Q: What does r2SCAN+rVV10 give for antipolar orthorhombic (Pbca) HfO$_{2}$ doped with 6.25 cat.% Ce (in-plane cell vectors of the polar phase's (001) plane scaled by +1% biaxial strain, own orientation of lowest energy, one special quasi-random Hf$_{30}$Ce$_{2}$O$_{64}$ cell)?
A: The crystal volume per cation-sublattice site is 33.70 Å³ and the average in-plane normal stress, (σ$_{1}$ + σ$_{2}$)/2, tension positive is 3.6 GPa.

Task: estimate the r2SCAN+rVV10 result for calcium- and zirconium-codoped wurtzite AlN, with 8.33% and 8.33% of cation sites occupied, respectively ((0001) film, biaxial strain ε = +3%, one Al$_{40}$Ca$_{4}$Zr$_{4}$N$_{48}$ quasirandom cell, lowest-lying unconstrained +P to −P path found, 48 f.u.).
Answer: cell volume per cation at the saddle point 23.29 Å³, saddle-point c/a ratio 1.493 and computed E$_{gap}$ (at the transition state) 2.65 eV

Q: What does r2SCAN+rVV10 give for Hf$_{0.75}$Zr$_{0.25}$O$_{2}$:Si (Pca2₁, Si on 3.12% of cation sites) (fully relaxed Hf$_{23}$Zr$_{8}$SiO$_{64}$ supercell, one special quasi-random structure)?
A: The crystal volume per cation-sublattice site is 33.21 Å³ and the average anion off-centring along the polar direction, relative to the fluorite sites is 0.260 Å.

Task: estimate the r2SCAN+rVV10 result for the antipolar Pbca phase of ZrO$_{2}$ with Y and Mo substituted on 6.25% and 3.12% of the cation sites, respectively (fully relaxed Zr$_{29}$Y$_{2}$MoO$_{64}$ supercell, one special quasi-random structure).
Answer: crystal volume per cation-sublattice site 33.84 Å³

Q: What does r2SCAN+rVV10 give for calcium- and silicon-codoped wurtzite Al$_{0.67}$Sc$_{0.33}$N, with 8.33% and 8.33% of cation sites occupied, respectively (cell relaxed to zero stress, single Al$_{24}$Sc$_{16}$Si$_{4}$Ca$_{4}$N$_{48}$ SQS, all units switched together via the layered hexagonal phase)?
A: The cell volume per cation at the saddle point is 22.73 Å³, the saddle-point c/a ratio is 1.256 and the computed E$_{gap}$ (at the transition state) is 1.81 eV.

Q: What does r2SCAN+rVV10 give for layered hexagonal (held flat) AlN with Zn on 8.33% of the cation sites and Ti on 8.33% of the cation sites (clamped to the wurtzite phase's (0001) plane at +2% biaxial strain, one quasi-random Al40Zn4Ti4N48 cell)?
A: The crystal volume per cation-sublattice site is 19.32 Å³, the c-to-a ratio is 1.362 and the average in-plane normal stress, (σ$_{1}$ + σ$_{2}$)/2, tension positive is -17.4 GPa.

Task: estimate the r2SCAN+rVV10 result for the polar Pca2₁ phase of HfO$_{2}$ with 3.12 cat.% Be and compensating vacancies on 1.56% of O sites ((001) film, 0% biaxial strain, Hf$_{31}$BeO$_{63}$ SQS cell, homogeneous polarization switching with polar and spacer layers interchanged).
Answer: cell volume per cation at the saddle point 33.40 Å³ and computed E$_{gap}$ (at the transition state) 4.36 eV

Task: estimate the r2SCAN+rVV10 result for (Ga, Lu)-codoped AlN in the rocksalt structure (8.33% and 8.33% of cation sites, respectively) (fully relaxed Al$_{40}$Ga$_{4}$Lu$_{4}$N$_{48}$ supercell, one special quasi-random structure).
Answer: crystal volume per cation-sublattice site 17.59 Å³

Q: What does r2SCAN+rVV10 give for wurtzite Zn0.67Mg0.33O with Sc on 8.33% of the cation sites and compensating vacancies on 4.17% of the cation sites (stress-free, one quasi-random Zn26Mg16Sc4O48 cell, lowest unconstrained path found for polarization reversal in 48 formula units)?
A: The cell volume per cation at the saddle point is 23.49 Å³, the saddle-point c/a ratio is 1.504 and the computed E$_{gap}$ (at the transition state) is 2.06 eV.

Task: estimate the r2SCAN+rVV10 result for the polar Pca2₁ phase of ZrO$_{2}$ with 6.25 cat.% Lu and compensating vacancies on 1.56% of O sites ((001) film, 0% biaxial strain, Zr$_{30}$Lu$_{2}$O$_{63}$ SQS cell, homogeneous polarization switching via Pbcm with O crossing the cation planes).
Answer: cell volume per cation at the saddle point 33.32 Å³ and computed E$_{gap}$ (at the transition state) 3.51 eV

Task: estimate the r2SCAN+rVV10 result for polar orthorhombic HfO$_{2}$ (space group Pca2_1) with 6.25% of the cations replaced by Al and 6.25% by Nb ((001) film, -2% biaxial strain, Hf$_{28}$Al$_{2}$Nb$_{2}$O$_{64}$ SQS cell, homogeneous polarization switching via Pbcm with O crossing the cation planes).
Answer: cell volume per cation at the saddle point 31.51 Å³ and computed E$_{gap}$ (at the transition state) 3.53 eV

Task: estimate the r2SCAN+rVV10 result for lithium- and yttrium-codoped wurtzite ZnO, with 8.33% and 8.33% of cation sites occupied, respectively (cell relaxed to zero stress, single Zn$_{40}$Li$_{4}$Y$_{4}$O$_{48}$ SQS, all units switched together via the layered hexagonal phase).
Answer: cell volume per cation at the saddle point 23.19 Å³, saddle-point c/a ratio 1.311 and computed E$_{gap}$ (at the transition state) 1.42 eV

Q: What does r2SCAN+rVV10 give for nitrogen-doped polar orthorhombic ZrO$_{2}$ (space group Pca2_1), N on 3.12% of anion sites, compensating V_O on 1.56% of O sites ((001) film at 0% biaxial strain, Zr32O61N2 cell, lowest unconstrained path found for polarization reversal in 32 formula units)?
A: The cell volume per cation at the saddle point is 34.02 Å³ and the computed E$_{gap}$ (at the transition state) is 3.85 eV.

Q: What does r2SCAN+rVV10 give for zinc- and hafnium-codoped wurtzite AlN, with 16.7% and 16.7% of cation sites occupied, respectively (biaxially strained (-2%) (0001) film, single Al$_{32}$Zn$_{8}$Hf$_{8}$N$_{48}$ SQS, coherent polarization reversal through the layered hexagonal phase)?
A: The cell volume per cation at the saddle point is 20.48 Å³, the saddle-point c/a ratio is 1.514 and the computed E$_{gap}$ (at the transition state) is 1.68 eV.

Q: What does r2SCAN+rVV10 give for the polar Pca2₁ phase of Hf$_{0.5}$Zr$_{0.5}$O$_{2}$ with 3.12 cat.% Sr and compensating vacancies on 1.56% of O sites ((001) film with ε$_{xx}$ = ε$_{yy}$ = -3% in the film plane, one Zr$_{16}$Hf$_{15}$SrO$_{63}$ SQS supercell, all polar units switched together via the tetragonal phase)?
A: The cell volume per cation at the saddle point is 32.39 Å³ and the computed E$_{gap}$ (at the transition state) is 4.24 eV.

Q: What does r2SCAN+rVV10 give for wurtzite GaN containing 16.7 at.% indium relative to total cations ((0001) film, biaxial strain ε = +3%, one Ga$_{40}$In$_{8}$N$_{48}$ quasirandom cell, lowest-lying unconstrained +P to −P path found, 48 f.u.)?
A: The cell volume per cation at the saddle point is 25.16 Å³, the saddle-point c/a ratio is 1.568 and the computed E$_{gap}$ (at the transition state) is 1.44 eV.